Calculated properties

- HfN2Nb [I4_1/amd]: r2SCAN magnetic moment 0.0 μB/atom
- CdSiTe3 [P-31m]: r2SCAN+D3 magnetic moment 0.0 μB/atom
- As2CaHf [R-3m]: r2SCAN magnetic moment 0.0 μB/atom
- CaMg2Ga2P4 [R-3m]: r2SCAN magnetic moment 0.0 μB/atom
- Hf2NY [P6_3/mmc]: r2SCAN (remark: the magnetic order is undecided) magnetic moment 0.3 μB/atom
- Ca2FeMo3O12 [C2/c]: r2SCAN+U (remark: the magnetic order is undecided) magnetic moment 0.2 μB/atom
- Li2In2AlGe2As [Imm2]: r2SCANh magnetic moment 0.0 μB/atom
- ScSe2 [C2/m]: r2SCAN+rVV10 magnetic moment 0.0 μB/atom
- GeIn3O6 [Ia-3]: r2SCAN magnetic moment 0.0 μB/atom
- Tl2Ba2Mg11Sb2F34 [P-1]: r2SCAN magnetic moment 0.0 μB/atom
- Br2O3Si2 [C2]: r2SCAN magnetic moment 0.0 μB/atom
- AgBiTi2O6 [Pmc21]: optB86b-vdW magnetic moment 0.0 μB/atom
- Al9AuHfPt8Ta8 [P31m]: r2SCAN magnetic moment 0.0 μB/atom
- Gd2O2Sb [Cmce]: r2SCAN magnetic moment 0.0 μB/atom
- Ca6FeN5 [Pnma]: r2SCAN magnetic moment 0.0 μB/atom
- Ba4Cu4Sn19 [I-43m]: r2SCAN+rVV10 magnetic moment 0.0 μB/atom